Computed values

Task: estimate the r²SCAN result for Ba2C3Cs2O9 (I213).
Answer: electrons per atom (filled shells, O 2p) 4.9 and band centre from the valence band top (filled shells, O 2p) -2.80 eV

Task: estimate the HSE result for BiGaSr4 (C2/c).
Answer: calculated band gap 0.00 eV

Task: estimate the r²SCAN result for cubic CTi2.
Answer: absorption of a small sphere in water (400 to 700 nm) 19 μm²/μm³ and absorption of a small sphere in water (700 to 1350 nm) 5.3 μm²/μm³

Q: What does r²SCAN give for AsCaRh (I4/mmm)?
A: The reflectance (450 nm) is 41 %, the reflectance (550 nm) is 44 %, the reflectance (633 nm) is 42 % and the reflectance (650 nm) is 43 %.